We ran ωB97M-V//ωB97X-D3(BJ) on gaseous RhCl⁺ (cation of: rhodium monochloride) and found that its spin degeneracy of the electronic ground state is 4. We ran HSE06 on freestanding 1T-SnSe2 monolayer with one Cl adatom (remark: one charge is never the lowest in HSE06 (negative U); such values missed their lab check) and found that its transition level ε(+/0) measured from the VBM is 1.09 eV, its donor ionization energy (+/0) is 0.44 eV, its ε(+1/0) vs. vacuum is -5.49 eV, its acceptor ionization energy (0/-) is 1.02 eV, its transition level ε(0/-) measured down from the CBM is 0.50 eV and its ε(0/-1) vs. vacuum is -5.56 eV. When the dissociation HfH* → Hf* + H* on Hf/N-terminated HfN(100) is calculated with r²SCAN+rVV10//rev-vdW-DF2 (remark: the same calculation in rev-vdW-DF2 missed its lab check; the program warned about an electronic state), the reaction barrier measured from the adsorbed reactant is 0.95 eV. We ran transition-state theory on r²SCAN+rVV10 on the reaction O-H* + MoO2Br2 → O-MoO2Br* + HBr on Cu2O(100) with 5.6 bridging OH per nm² (a model of copper's native oxide) (1.43 nm² cell, gas at 10 Pa) (remark: this method missed its lab check on sticking probabilities; an electron probably moves on adsorption; the path was followed in a higher electronic state) and found that its lg(r_net / s⁻¹) per site, competing pathways excluded, T = 150 °C is 3.8, its lg(r_net / s⁻¹) per site, competing pathways excluded, T = 250 °C is 4.1, its lg(r_net / s⁻¹) per site, competing pathways excluded, T = 350 °C is 4.0 and its lg(r_net / s⁻¹) per site, competing pathways excluded, T = 450 °C is 3.7. When solid Zr(C16H34N2O2)2 (C16H34N2O2 has SMILES CN(CCN(C)CC([O-])C(C)(C)C)CC([O-])C(C)(C)C) (molecular crystal, space group P-1, 2 formula units per primitive cell, an ordered model of a disordered crystal) is calculated with r²SCAN+rVV10//rev-vdW-DF2 (remark: the same calculation in rev-vdW-DF2 missed its lab check on differences between like compounds), the ΔE_sub (static, no vibrations) is 170.6 kJ/mol and the sublimation enthalpy at 298 K, estimated as the static lattice energy magnitude minus 2RT is 165.6 kJ/mol. When the band of the O-H stretch of hydrogen-bonded OH bonded to two Al (one mode per cell) at the reacting site before the step O-MoF5* + H2O → O-MoF4(OH)* + HF (earlier: MoF6 binds at O-H and loses F as HF) on hydroxylated α-Al2O3(0001), with 15.3 bridging OH per nm² (1.4 nm² cell) is calculated with r²SCAN+rVV10 (remark: such values missed their lab check in r2SCAN+rVV10), the harmonic wavenumber is 3824 cm⁻¹ and the harmonic frequency ω of the deuterated analog (D for H) is 2786 cm⁻¹. When outward diffusion of O at the Al/Sc-terminated Al3Sc(111) surface (the most weakly bound atom of an adsorbed layer of 10.3 O atoms/nm² (9 per cell), with the others left on the surface, from its most stable site 2.15 to 4.3 Å deep to that up to 2.15 Å deep) is calculated with BEEF-vdW + harmonic transition-state theory on rescaled rev-vdW-DF2 geometries and vibrations (remark: not checked against measurements; the layer reconstructs the surface, and other reconstructions may be lower; a lower minimum on the inner side makes the barrier from there higher), the decadic logarithm of the 200 °C rate coefficient in s⁻¹ is 9.5, the decadic logarithm of the 300 °C rate coefficient in s⁻¹ is 10.1 and the decadic logarithm of the 400 °C rate coefficient in s⁻¹ is 10.6. When an iron interstitial defect in beta-silicon nitride (charge +2, spin 2, about Ci symmetry, nucleus: N with 3 Si at 1.76 to 1.78 Å and 1 Fe at 2.38 Å, 2.38 Å from the atom with the most spin, mean of 6 alike) is calculated with r²SCAN on HSE06 geometries, the ¹⁴N nuclear quadrupole coupling constant is -1.10 MHz and the integrated spin magnetization in the atom's Voronoi volume is 0.046 electrons. We ran harmonic transition-state theory on RPBE//rev-vdW-DF2 on AlH(CH3)2Br(ads) + TiBr3(ads) → Al(CH3)2Br(ads) + TiHBr3(ads) on Al-terminated γ-TiAl(110) (remark: a bond is so stretched that an adsorbate may be little more than its pieces; may include the slab's own magnetism; close to its periodic image, so may depend on the cell's size; the barrier may be far too high, as the path may not begin at the reactant's lowest pose; only an estimate, as no saddle converged) and found that its log10 of the forward rate constant in s⁻¹ at 200 °C, per site at unit coverages is 4.4, its log10 of the forward rate constant in s⁻¹ at 300 °C, per site at unit coverages is 5.8 and its log10 of the forward rate constant in s⁻¹ at 400 °C, per site at unit coverages is 6.8. We ran optB88-vdW on rev-vdW-DF2 geometries on an ordered monolayer of the phosphonic acid C10H6F17O3P (R-PO(OH)2 → RPO3H* + ½ H2, R = 1H,1H,2H,2H-perfluorodecyl) on bare W(110) (2.36 molecules per nm², 1 per cell) (remark: not checked against measurements) and found that its average reaction energy per adsorbate (uncoated surface and gas as reference, negative = favourable) is -3.64 eV. When decomposition of adsorbed CH3OH to adsorbed CH3 and adsorbed OH on the Mo(321) surface is calculated with optB88-vdW//rev-vdW-DF2 (remark: not checked against measurements), the ΔEr (each adsorbed species calculated separately) is -2.31 eV. When an F atom (bonded to Si; one of 2 alike) of intact adsorbed SiF2 on bare Ir(111) slab (coverage 0.98 per nm²) is calculated with PBEsol ΔSCF on r²SCAN+rVV10 geometries (remark: not checked against measurements), the F 1s CLS vs. Si-bonded F in gas-phase SiF2 (WF of the adsorbate-free surface added) is -2.58 eV. We ran HSE06 ΔSCF on an O atom (bonded to 2 Si at 1.60 Å with an angle of 163°; 5.5 Å from the defect's centre; 3.6 Å into the amorphous SiO2 from the interface) at interstitial H (charge +1; 4.8 Å into the amorphous SiO2 from the interface) in a stack of SiO2/Si(001) (model 3) (remark: atoms' shifts narrowly missed their lab check; one small model of the interface) and found that its O 1s XPS peak shift toward higher binding energy from the average position inside the amorphous SiO2 before the defect is introduced is 0.54 eV. When a complex of a niobium-on-hafnium substitution and a nitrogen interstitial defect in baddeleyite-type hafnium oxide (charge 0, at a 3-fold site of O, C1 symmetry) is calculated with PBEsol at r²SCAN's lattice (remark: the structure may be metastable in r2SCAN), the nitrogen–oxygen bond distance in the defect center is 1.453 Å. We ran transition-state theory on HSE06-D3(BJ)//r²SCAN+rVV10 on the reaction AsH3(g) → AsH2* + H* (dissociative adsorption; AsH2 goes to the Si atom and H to the Sb atom) at the two atoms of one dimer (bare Si and bare Sb) on 2×1-reconstructed clean Si(001) (2.36 nm² cell) (remark: r2SCAN+rVV10 missed its lab check on barriers; a barrierless path may exist; a lower path may exist; its electronic state is in doubt) and found that its log10 r (r in s⁻¹ per free site), from the gas phase at 1 Torr and 400 °C is 1.4, its log10 r (r in s⁻¹ per free site), from the gas phase at 1 Torr and 600 °C is 1.8, its log10 r (r in s⁻¹ per free site), from the gas phase at 1 Torr and 800 °C is 2.2 and its log10 r (r in s⁻¹ per free site), from the gas phase at 1 Torr and 1000 °C is 2.4. When chlorine substituting for oxygen in amorphous Ga2O3 (at an O site originally bonded to Ga at 1.83 Å, Ga at 1.91 Å, Ga at 1.92 Å) is calculated with HISS (remark: a learned potential made the glass; not checked against measurements; one site in one model; the ion has left its site, so it's more like an interstitial near a neutral vacancy), the transition level ε(+/-) measured down from the CBM is 0.50 eV. We ran r²SCAN+rVV10 on the reaction B-O + H2O → B-OH + H-O of one molecule with one B-O bond in borophosphosilicate glass with three B and two P to 14 Si (modelled as Si28B6P4O75) (at one 1.37 Å bond picked for a low transition state, with the attacked B bonded to 3 O, and the leaving O to 1 B and 1 Si at an angle of 123° to the bond, at the transition state) (remark: the glass is a bond-switching model) and found that its net atomic charge on the attacked B (Bader) is 2.45 e, its Bader effective charge of the departing O atom is -1.51 e, its Bader charge on the O atom of the molecule is -1.45 e and its partial charge (Bader) on the transferred H is 0.66 e. We ran optB88-vdW//rev-vdW-DF2 on the surface reaction Al(C2H5)2(ads) + TiF4(ads) → Al(C2H5)2F(ads) + TiF3(ads) on Al-terminated Al3Ti(110) (remark: the same calculation in rev-vdW-DF2 missed its lab check; further bonds break past the saddle) and found that its energy barrier measured from the isolated adsorbed reactants is 0.63 eV. We ran rev-vdW-DF2 on H2 adsorbed on Ru(0001) precovered with 1.3 chd per nm² (1.59 nm² cell, chd: 1,3-cyclohexadiene) (remark: the search may have missed a lower arrangement of the layer) and found that its shortest H–Ru bond length between adsorbate and surface is 1.72 Å and its r(H–H) within the adsorbate is 0.94 Å. We ran ωB97M-V//ωB97X-D3(BJ) on the gas-phase dissociation RhCp(NH3)⁺ → Rh(NH3) + Cp⁺ (remark: not checked against measurements) and found that its ΔE of dissociation at 0 K is 5.87 eV. We ran r2SCAN on interstitial C near the interface of SiO2 on 4H-SiC(11-20) (2.2 Å into the amorphous SiO2 from interface 1, bonded to 1 O + 1 Si at charge +2, bonded to 1 O + 2 Si at charge -2, Fermi level at the VBM of 4H-SiC, against graphite) (remark: one site in one model; includes a wider rearrangement of the stack; not checked against measurements) and found that its defect formation energy E_f for q = +1 is 3.99 eV, its defect formation energy E_f for q = 0 is 4.02 eV and its defect formation energy E_f for q = -1 is 6.96 eV. We ran PBEsol on HSE06 geometries on a complex of a germanium-on-gallium substitution and a vacancy on the gallium sublattice in hexagonal gallium nitride (charge +1, spin 3/2, about C1 symmetry, nucleus: Ga with 4 N at 1.92 to 1.97 Å, 4.77 Å from the atom with the most spin) (remark: the ground state is unsure; the isotropic part lacks core polarization) and found that its isotropic hyperfine parameter a(⁶⁹Ga) is -29.3 MHz and its b(⁶⁹Ga) (axial hf term, A∥ = a + 2b) is 0.45 MHz. When the gas-phase dissociative electron attachment e⁻ + Co(EtCp) → Co⁻ + EtCp is calculated with r²SCAN-D4//ωB97X-D3(BJ) (remark: not checked against measurements), the thermochemical threshold Eth(0 K) is 1.83 eV. We ran r2SCAN on a silver-on-indium substitution in zinc-blende indium phosphide (charge -2) and found that its isotropic on-site force constant of Ag is 4.3 eV/Å². We ran PBEsol on NaCl-type scandium phosphide (r2SCAN structure) and found that its areal ballistic conductance for transport normal to the (001) plane is 0.191 ×10¹⁵ S/m², its areal ballistic conductance for transport normal to the (110) plane is 0.196 ×10¹⁵ S/m² and its areal ballistic conductance for transport normal to the (111) plane is 0.200 ×10¹⁵ S/m². When a free pair of neutral magnesium and bromine atoms (lowest electronic state found, spin-unrestricted) is calculated with scalar-relativistic r²SCAN, the ⟨S²⟩(R = 1.2 Å) is 0.75, the ⟨S²⟩(R = 1.3 Å) is 0.75, the ⟨S²⟩(R = 1.4 Å) is 0.75, the ⟨S²⟩(R = 1.5 Å) is 0.75, the ⟨S²⟩(R = 1.6 Å) is 0.75 and the ⟨S²⟩(R = 1.8 Å) is 0.75. We ran HSE06-D3//r²SCAN+rVV10 on W(CO)6 adsorbed on the α-cristobalite SiO2 (101) surface with 2.4 OSiMe3 nm⁻² and 2.4 OH nm⁻² (coverage 0.61 per nm², intact) (remark: not checked against measurements; one of several forms of this termination) and found that its adsorption energy E_ads (negative = exothermic) is -0.57 eV. When polar orthorhombic (Pca21) ZrO2 with uncompensated vacancies on 1.56% of the O sites ((111) film at -2% biaxial strain, Zr32O63 cell, single domain, axis 1 the long one and 3 along the polarization as counted from fluorite) is calculated with PBEsol (remark: not checked against measurements), the stiffness tensor element c44 is 84 GPa, the stiffness tensor element c55 is 94 GPa and the stiffness tensor element c66 is 131 GPa. We ran RPBE//r²SCAN+rVV10 on the reaction Al(hfac)3* → Al vacancy + Al(hfac)3(g) at a top Al atom (originally bonded to 5 F) on α-AlF3(01-12) at its fivefold site (1.92 nm² cell) (remark: not checked against measurements; a state may be metastable) and found that its etch product desorption energy is -1.88 eV. When an O atom (neighbours Ga at 1.84 Å (which has 4 O), Zn at 2.01 Å (4 O), Zn at 2.08 Å (4 O), Zn at 2.10 Å (4 O); 2.9 Å from the defect) at interstitial H (charge -1; as H on metal; nearest metals Zn at 1.6 Å, In at 1.9 Å, Zn at 2.9 Å, In at 3.1 Å and Ga at 3.2 Å) in InGaZnO4 quenched into the amorphous state at 270 K ps⁻¹ is calculated with LAK ΔSCF on r²SCAN geometries (remark: not checked against measurements; a learned potential made the glass; usually not the lowest form at this charge; without the cell's charged background, about 0.2 eV higher per unit of positive charge), the O 1s chemical shift in binding energy, referenced to the average of all O sites in the defect-free film is 0.29 eV. We ran ωB97M-V//ωB97X-D3(BJ) on gaseous RuO3F⁻ (triplet, anion of: fluorotrioxoruthenium) (remark: the singlet is spin-contaminated, so the true gap is probably about twice this) and found that its E(singlet) − E(triplet) is 0.24 eV. When a copper-on-titanium substitution in rutile titanium dioxide (charge 0, spin 3/2, about C1 symmetry, nucleus: O with 3 Ti at 1.91 to 2.00 Å, 3.54 Å from the atom with the most spin, mean of 2 alike) is calculated with PBEsol on HSE06 geometries (remark: a lower, rearranged state exists), the ¹⁷O hyperfine coupling (Axx + Ayy + Azz)/3 is -1.21 MHz, the oxygen-17 anisotropic hyperfine constant b, defined by A∥ = a + 2b is -2.05 MHz, the quadrupolar coupling constant χ of oxygen-17 is 0.96 MHz and the integrated spin magnetization in the atom's Voronoi volume is 0.041 electrons.